Crystal & Symmetry & Case & Functional & E$_{surf}$ [J/m^2] \\
\hline
orthorhombic NbGaSi & Fdd2 & (110) surface & DFT-r2SCAN & 1.80 \\
tetragonal Y$_4$TaN$_5$ & I4 & (001) surface & DFT-r2SCAN & 1.12 \\
hexagonal Nd$_3$Y$_2$Ge$_3$ & P6$_3$/mcm & (0001) surface & DFT-r2SCAN & 1.03 \\
rhombohedral Ni$_3$PtGa$_3$Al & R3 & (11$\bar{2}$0) surface, NSP calculation & DFT-r2SCAN & 1.79 \\
K2Mo3Te4 & Pm-3m & (111) surface & DFT-r2SCAN & 0.17 \\
CrB-type yttrium monosilicide & Cmcm & (111) surface & DFT-r2SCAN & 1.16 \\
tetragonal MoPt$_5$Si & P4/mmm & (112) surface & DFT-r2SCAN & 1.56 \\
trigonal Pt$_2$In$_3$ & P3m1 & (01$\bar{1}$2) surface & DFT-r2SCAN & 0.89 \\
monoclinic Ba$_6$Pt$_2$Se & C2/m & (001) surface & r2SCAN+rVV10 & 0.30 \\
orthorhombic ZrWMo & Imma & (010) surface & DFT-r2SCAN & 2.94 \\
Zr3As & Cmcm & (001) surface & DFT-r2SCAN & 1.82 \\
tetragonal BeZnSi$_2$As$_4$ & I$\bar{4}$ & (110) surface & DFT-r2SCAN & 0.87 \\